crystal  theory  remark  result
amorphous Si70Al15Sr15 oxide  r2SCAN+rVV10  a learned potential made the glass  harmonic heat capacity (100 K) 0.257 J/(g K); harmonic heat capacity (150 K) 0.389 J/(g K); harmonic heat capacity (200 K) 0.498 J/(g K); harmonic heat capacity (250 K) 0.589 J/(g K); harmonic heat capacity (300 K) 0.664 J/(g K); harmonic heat capacity (400 K) 0.776 J/(g K)
non-crystalline tantalum-copper-iridium-platinum (62 at.% Ta, 23 at.% Cu, 8 at.% Ir and 7 at.% Pt)  r2SCAN meta-GGA  a learned potential made the glass; some cells are partly ordered  harmonic heat capacity (100 K) 0.117 J/(g K); harmonic heat capacity (150 K) 0.138 J/(g K); harmonic heat capacity (200 K) 0.147 J/(g K); harmonic heat capacity (250 K) 0.151 J/(g K); harmonic heat capacity (300 K) 0.154 J/(g K); harmonic heat capacity (400 K) 0.156 J/(g K)
glassy In18.6Si9.8Ge8O63.6  r2SCAN+rVV10  a learned potential made the glass  harmonic heat capacity (500 K) 0.536 J/(g K); harmonic heat capacity (600 K) 0.559 J/(g K)
amorphous In88Zn12 oxide  r2SCAN+rVV10  a learned potential made the glass  harmonic heat capacity (100 K) 0.170 J/(g K); harmonic heat capacity (150 K) 0.245 J/(g K); harmonic heat capacity (200 K) 0.302 J/(g K); harmonic heat capacity (250 K) 0.342 J/(g K); harmonic heat capacity (300 K) 0.370 J/(g K); harmonic heat capacity (400 K) 0.404 J/(g K)
glassy In22.4Ga12.9Sn3.9O60.8  r2SCAN+rVV10  a learned potential made the glass  harmonic heat capacity (500 K) 0.458 J/(g K); harmonic heat capacity (600 K) 0.472 J/(g K)
glassy Hf16.7Ti7.8Zr5.4Sc4.1O66  r2SCAN+rVV10  a learned potential made the glass  harmonic heat capacity (500 K) 0.435 J/(g K); harmonic heat capacity (600 K) 0.450 J/(g K)
glassy arsenic-sulfur (21 at.% As and 79 at.% S)  r2SCAN+rVV10  a learned potential made the glass  harmonic heat capacity (500 K) 0.580 J/(g K); harmonic heat capacity (600 K) 0.588 J/(g K)
glassy SiC:H (41 at.% Si, 27 at.% C and 32 at.% H, ρ = 2.045 g/cm³)  r2SCAN+rVV10  a learned potential made the glass; the alloy has partly unmixed  harmonic heat capacity (100 K) 0.237 J/(g K); harmonic heat capacity (150 K) 0.419 J/(g K); harmonic heat capacity (200 K) 0.590 J/(g K); harmonic heat capacity (250 K) 0.741 J/(g K); harmonic heat capacity (300 K) 0.868 J/(g K); harmonic heat capacity (400 K) 1.06 J/(g K)
glassy SiN:H (50 at.% Si, 17 at.% N and 33 at.% H, ρ = 1.855 g/cm³)  r2SCAN+rVV10  a learned potential made the glass  harmonic heat capacity (500 K) 1.11 J/(g K); harmonic heat capacity (600 K) 1.18 J/(g K)
glassy indium-arsenic-selenium (17 at.% In, 29 at.% As and 54 at.% Se)  r2SCAN+rVV10  a learned potential made the glass  harmonic heat capacity (500 K) 0.292 J/(g K); harmonic heat capacity (600 K) 0.294 J/(g K)
glassy germanium-tellurium-selenium (28 at.% Ge, 17 at.% Te and 55 at.% Se)  r2SCAN+rVV10  a learned potential made the glass  harmonic heat capacity (500 K) 0.286 J/(g K); harmonic heat capacity (600 K) 0.288 J/(g K)
glassy Ta18.5Lu6.9Si6O68.6  r2SCAN+rVV10  a learned potential made the glass  harmonic heat capacity (100 K) 0.135 J/(g K); harmonic heat capacity (150 K) 0.195 J/(g K); harmonic heat capacity (200 K) 0.243 J/(g K); harmonic heat capacity (250 K) 0.280 J/(g K); harmonic heat capacity (300 K) 0.308 J/(g K); harmonic heat capacity (400 K) 0.347 J/(g K)
glassy arsenic-antimony-selenium (50 at.% As, 14 at.% Sb and 36 at.% Se)  r2SCAN+rVV10  a learned potential made the glass  harmonic heat capacity (100 K) 0.213 J/(g K); harmonic heat capacity (150 K) 0.253 J/(g K); harmonic heat capacity (200 K) 0.271 J/(g K); harmonic heat capacity (250 K) 0.281 J/(g K); harmonic heat capacity (300 K) 0.287 J/(g K); harmonic heat capacity (400 K) 0.293 J/(g K)
glassy Si19.5B7.7P6.4O66.4  r2SCAN+rVV10  a learned potential made the glass  harmonic heat capacity (100 K) 0.276 J/(g K); harmonic heat capacity (150 K) 0.423 J/(g K); harmonic heat capacity (200 K) 0.551 J/(g K); harmonic heat capacity (250 K) 0.660 J/(g K); harmonic heat capacity (300 K) 0.754 J/(g K); harmonic heat capacity (400 K) 0.901 J/(g K)
glassy germanium-antimony-tellurium-sulfur (25 at.% Ge, 5 at.% Sb, 53 at.% Te and 17 at.% S)  r2SCAN+rVV10  a learned potential made the glass  harmonic heat capacity (500 K) 0.252 J/(g K); harmonic heat capacity (600 K) 0.253 J/(g K)
glassy In28.6Sn9.5O61.9  r2SCAN+rVV10  a learned potential made the glass  harmonic heat capacity (500 K) 0.419 J/(g K); harmonic heat capacity (600 K) 0.431 J/(g K)
glassy In14.6Zn14.6Ge11.4O59.3  r2SCAN+rVV10  a learned potential made the glass  harmonic heat capacity (100 K) 0.198 J/(g K); harmonic heat capacity (150 K) 0.284 J/(g K); harmonic heat capacity (200 K) 0.349 J/(g K); harmonic heat capacity (250 K) 0.398 J/(g K); harmonic heat capacity (300 K) 0.434 J/(g K); harmonic heat capacity (400 K) 0.480 J/(g K)
glassy SiC4.556 (ρ = 2.931 g/cm³)  r2SCAN+rVV10  a learned potential made the glass  harmonic heat capacity (500 K) 1.13 J/(g K); harmonic heat capacity (600 K) 1.25 J/(g K)
amorphous Zr92La8 oxide  r2SCAN+rVV10  a learned potential made the glass  harmonic heat capacity (100 K) 0.174 J/(g K); harmonic heat capacity (150 K) 0.274 J/(g K); harmonic heat capacity (200 K) 0.351 J/(g K); harmonic heat capacity (250 K) 0.407 J/(g K); harmonic heat capacity (300 K) 0.447 J/(g K); harmonic heat capacity (400 K) 0.497 J/(g K)
amorphous Ge50Zn40Al10 oxide  r2SCAN+rVV10  a learned potential made the glass  harmonic heat capacity (100 K) 0.221 J/(g K); harmonic heat capacity (150 K) 0.324 J/(g K); harmonic heat capacity (200 K) 0.404 J/(g K); harmonic heat capacity (250 K) 0.467 J/(g K); harmonic heat capacity (300 K) 0.515 J/(g K); harmonic heat capacity (400 K) 0.579 J/(g K)
glassy Ta17.9Ge9.6Al3.4O69.1  r2SCAN+rVV10  a learned potential made the glass  harmonic heat capacity (100 K) 0.147 J/(g K); harmonic heat capacity (150 K) 0.217 J/(g K); harmonic heat capacity (200 K) 0.272 J/(g K); harmonic heat capacity (250 K) 0.315 J/(g K); harmonic heat capacity (300 K) 0.348 J/(g K); harmonic heat capacity (400 K) 0.394 J/(g K)
glassy Al13.9Si13.2Y11.6O54.5N6.7  r2SCAN+rVV10  a learned potential made the glass  harmonic heat capacity (500 K) 0.758 J/(g K); harmonic heat capacity (600 K) 0.797 J/(g K)
glassy Hf26.4Y6.2La2.1O65.3  r2SCAN+rVV10  a learned potential made the glass  harmonic heat capacity (500 K) 0.340 J/(g K); harmonic heat capacity (600 K) 0.350 J/(g K)
amorphous Al75Te25 oxide  r2SCAN+rVV10  a learned potential made the glass  harmonic heat capacity (100 K) 0.199 J/(g K); harmonic heat capacity (150 K) 0.320 J/(g K); harmonic heat capacity (200 K) 0.423 J/(g K); harmonic heat capacity (250 K) 0.507 J/(g K); harmonic heat capacity (300 K) 0.572 J/(g K); harmonic heat capacity (400 K) 0.660 J/(g K)
amorphous Al-Sr-La-O-N (cation ratio Al:Sr:La = 75:15:10, N/(N+O) = 0.36)  r2SCAN+rVV10  a learned potential made the glass  harmonic heat capacity (100 K) 0.202 J/(g K); harmonic heat capacity (150 K) 0.323 J/(g K); harmonic heat capacity (200 K) 0.427 J/(g K); harmonic heat capacity (250 K) 0.510 J/(g K); harmonic heat capacity (300 K) 0.574 J/(g K); harmonic heat capacity (400 K) 0.663 J/(g K)
glassy germanium-silicon-sulfur (10 at.% Ge, 5 at.% Si and 85 at.% S)  r2SCAN+rVV10  a learned potential made the glass  harmonic heat capacity (500 K) 0.656 J/(g K); harmonic heat capacity (600 K) 0.667 J/(g K)
glassy germanium-selenium-sulfur (40 at.% Ge, 28 at.% Se and 32 at.% S)  r2SCAN+rVV10  a learned potential made the glass  harmonic heat capacity (100 K) 0.246 J/(g K); harmonic heat capacity (150 K) 0.308 J/(g K); harmonic heat capacity (200 K) 0.342 J/(g K); harmonic heat capacity (250 K) 0.362 J/(g K); harmonic heat capacity (300 K) 0.374 J/(g K); harmonic heat capacity (400 K) 0.387 J/(g K)
glassy germanium-silicon-tellurium-sulfur (31 at.% Ge, 9 at.% Si, 43 at.% Te and 17 at.% S)  r2SCAN+rVV10  a learned potential made the glass  harmonic heat capacity (100 K) 0.199 J/(g K); harmonic heat capacity (150 K) 0.234 J/(g K); harmonic heat capacity (200 K) 0.253 J/(g K); harmonic heat capacity (250 K) 0.265 J/(g K); harmonic heat capacity (300 K) 0.272 J/(g K); harmonic heat capacity (400 K) 0.280 J/(g K)
glassy Sn24.9Ga7.4In2.8O65  r2SCAN+rVV10  a learned potential made the glass  harmonic heat capacity (500 K) 0.460 J/(g K); harmonic heat capacity (600 K) 0.475 J/(g K)
glassy SiCN:H (43 at.% Si, 21 at.% C, 27 at.% N and 9 at.% H, ρ = 2.429 g/cm³)  r2SCAN+rVV10  a learned potential made the glass  harmonic heat capacity (100 K) 0.178 J/(g K); harmonic heat capacity (150 K) 0.348 J/(g K); harmonic heat capacity (200 K) 0.507 J/(g K); harmonic heat capacity (250 K) 0.646 J/(g K); harmonic heat capacity (300 K) 0.762 J/(g K); harmonic heat capacity (400 K) 0.930 J/(g K)
glassy Si21.5Zr10Al8.4O29.5N30.7  r2SCAN+rVV10  a learned potential made the glass  harmonic heat capacity (100 K) 0.188 J/(g K); harmonic heat capacity (150 K) 0.315 J/(g K); harmonic heat capacity (200 K) 0.425 J/(g K); harmonic heat capacity (250 K) 0.517 J/(g K); harmonic heat capacity (300 K) 0.591 J/(g K); harmonic heat capacity (400 K) 0.699 J/(g K)
glassy Hf32.8Lu6.7O30.3N30.3  r2SCAN+rVV10  a learned potential made the glass  harmonic heat capacity (100 K) 0.109 J/(g K); harmonic heat capacity (150 K) 0.155 J/(g K); harmonic heat capacity (200 K) 0.192 J/(g K); harmonic heat capacity (250 K) 0.220 J/(g K); harmonic heat capacity (300 K) 0.240 J/(g K); harmonic heat capacity (400 K) 0.266 J/(g K)